| Compound | System | Theory | Remark | Result |
|---|---|---|---|---|
| the aqueous equilibrium [ZrF(OH)(H2O)6]²⁺ + HF ⇌ [ZrF2(H2O)6]²⁺ + H2O | - | PBE0-D3(BJ)/SMD//B3LYP-D4 with no outer waters | not checked against measurements, and ωB97M-V/SMD's mean absolute error on binding constants is 8.1 log units | decimal logarithm of the equilibrium constant K at 25 °C 9.2 |
| ZrH⁻ formation by electron attachment to gas-phase Zr(O)H with loss of a neutral oxygen atom | - | PBE0-D3(BJ)//ωB97X-D3(BJ) | not checked against measurements | thermochemical threshold Eth(0 K) 7.09 eV |
| a-InGaZnO (In:Ga:Zn = 3:1:2) | O atom (bonded to 1 In, 1 Ga and 2 Zn at 1.84 to 2.48 Å), defect-free, quenched sample 4 | r2SCAN with semicore states | such values missed their lab check; a learned potential made the glass | nuclear quadrupole coupling constant C_Q of ¹⁷O 4.20 MHz |
| non-crystalline Si3N4 with 4.3 surface NH2 and 4.3 surface NH per square nanometer | tetrakis(dimethylamido)titanium adsorbed on a full inhibitor layer of acetylacetone (enol) (bound by Hacac + NH2* → C5H7O2* + NH3; 3.4 per nm²), less one molecule per cell,, 1.16 nm² cell, gas at 10 Pa | transition-state theory on rev-vdW-DF2//r2SCAN+rVV10 | not checked against measurements; one patch of a glass that a learned potential made; the slab has a lower form; with estimated vibrations | log10 of the equilibrium fractional coverage by the intact molecule at 250 °C, ignoring reactions -12.3 |
| zinc-blende InP | Ru_In, charge +1, no free-carrier scattering | PBEsol (partly with r2SCAN force constants) + T-matrix and Boltzmann transport | the same calculation in r2SCAN missed its lab check on dopants that give free carriers; the defect's scattering is probably a little low; from a small supercell, whose images affect the defect strongly | κL at room temperature with 1 × 10¹⁷ defects/cm³ 51.0 W/(m·K); phonon thermal conductivity at room temperature and a defect density of 1 × 10¹⁸ cm⁻³ 50.3 W/(m·K); lattice thermal conductivity (LTC) with 1 × 10^19 defects/cm^3 at room temperature 44.7 W/(m·K); κph (T = 300 K, N_def = 1 × 10²⁰ cm⁻³) 27.6 W/(m·K); kL (300 K, defect conc. 1e21 cm⁻³) 13.6 W/(m·K) |
| an isolated pair of neutral Fe and Ni atoms | lowest electronic state found, head-on collision, by centre-of-mass energy | scalar-relativistic PBE0 | not checked against measurements | r_min at 1 eV 1.654 Å; r_min at 3 eV 1.546 Å; r_min at 10 eV 1.366 Å; r_min at 30 eV 1.156 Å; r_min at 100 eV 0.922 Å; r_min at 300 eV 0.715 Å |
| isolated system of one neutral strontium atom and one neutral yttrium atom | lowest electronic state found, relative to the separate atoms | scalar-relativistic Hartree-Fock | not checked against measurements | interatomic potential at 0.3 Å 9332.2 eV; interatomic potential at 0.35 Å 6223.6 eV; interatomic potential at 0.4 Å 4357.2 eV; interatomic potential at 0.45 Å 3194.1 eV; interatomic potential at 0.5 Å 2301.6 eV; interatomic potential at 0.6 Å 1248.5 eV |
| isolated system of one neutral arsenic atom and one neutral xenon atom | lowest electronic state found, the interaction energy over the bare nuclei's repulsion | scalar-relativistic r2SCAN | not checked against measurements | screening function χ at an internuclear separation of 2.2 Å 0.000247; screening function χ at an internuclear separation of 2.4 Å 0.000171; screening function χ at an internuclear separation of 2.6 Å 0.000147; screening function χ at an internuclear separation of 2.8 Å 8.77e-05; screening function χ at an internuclear separation of 3 Å 5.13e-05; screening function χ at an internuclear separation of 3.25 Å 2.49e-05 |